Computed values

HfO$_{2}$ on InAs(001) (In-term.), As atom (bonded to 4 In at 2.63 to 2.65 Å; 8.2 Å into the InAs from the interface) in a stack; HSE06 ΔSCF (remark: atoms' shifts narrowly missed their lab check; one small model of the interface); As 3d core-level shift with respect to the mean binding energy in the InAs interior 0.00 eV
a bilayer of H-MoSTe (S-Mo-Te from the bottom) on WSe2 in AbA CaC stacking, sites lettered from the bottom, anions in capitals, strained to a common lattice; rev-vdW-DF2 (remark: not checked against measurements); electrostatic potential difference (vacuum above minus vacuum below) 1400.1 mV; rigid-layer shear (C) mode frequency 15.6 cm⁻¹; rigid-layer breathing mode frequency 28.5 cm⁻¹